We ran r²SCAN+U on UO3 [Pm-3n] (remark: the magnetic order is undecided) and found that its magnetic moment is 0.0 μB per atom. When orthorhombic Mn3Co2RhAs3 [Amm2] is calculated with r2SCAN, the magnetic moment is 1.1 μB per atom. When tetragonal Cs2PdI6 [I4/mmm] is calculated with r2SCAN, the magnetic moment is 0.0 μB per atom. We ran HSEsol on rhombohedral TmAgTe2 [R-3m] (remark: 4f moments left out) and found that its magnetic moment is 0.0 μB per atom. We ran r²SCAN+rVV10 on trigonal K3GdF6 [P-3m1] (remark: the magnetic order is undecided) and found that its magnetic moment is 0.7 μB per atom. We ran r2SCAN on monoclinic CuSi4P3 [Cm] and found that its magnetic moment is 0.0 μB per atom. When LaCu4Cl12 [Im-3] is calculated with r2SCAN, the magnetic moment is 0.0 μB per atom. When CsSrF3 [Pm-3m] is calculated with r²SCAN0, the magnetic moment is 0.0 μB per atom. We ran PBE on Tb2PdAl3 [Pmna] (remark: 4f moments left out) and found that its magnetic moment is 0.0 μB per atom. We ran r2SCAN on Cs3NaMo2O8 [P-3m1] and found that its magnetic moment is 0.0 μB per atom. When rhombohedral Li2Nb3S6 [R3m] is calculated with r2SCAN, the magnetic moment is 0.0 μB per atom. We ran HSE06 on Si7B6O23 [Ima2] and found that its magnetic moment is 0.0 μB per atom. When orthorhombic Ba3CdN [Cmcm] is calculated with r2SCAN, the magnetic moment is 0.0 μB per atom. We ran r2SCAN on orthorhombic FeNiAl2 [Pmmm] and found that its magnetic moment is 0.0 μB per atom. We ran HSE06 on monoclinic Rb2ZnSiS4 [C2] and found that its magnetic moment is 0.0 μB per atom. We ran PBE on hexagonal Ta2MoN3 [P6_3/mmc] and found that its magnetic moment is 0.0 μB per atom. We ran r2SCAN on orthorhombic KWF4 [Immm] and found that its magnetic moment is 0.0 μB per atom. When monoclinic Cs4ThO4 [C2/m] is calculated with r²SCAN+rVV10, the magnetic moment is 0.0 μB per atom. When cubic NaCu3O4 [Pm-3n] is calculated with PBE, the magnetic moment is 0.0 μB per atom. We ran r2SCAN on tetragonal CoGa2Te4 [I-4] and found that its magnetic moment is 0.0 μB per atom. When trigonal Cr2Nb2Si2N7 [P-3m1] is calculated with r2SCAN, the magnetic moment is 0.0 μB per atom. We ran r2SCAN on tetragonal LaNiBN [P4/nmm] and found that its magnetic moment is 0.0 μB per atom. We ran r2SCAN on orthorhombic BeSiO3 [Ibca] and found that its magnetic moment is 0.0 μB per atom. We ran r2SCAN on triclinic rhenium(IV) fluoride (ReF4) [P-1] (remark: the magnetic order is undecided) and found that its magnetic moment is 0.0 μB per atom.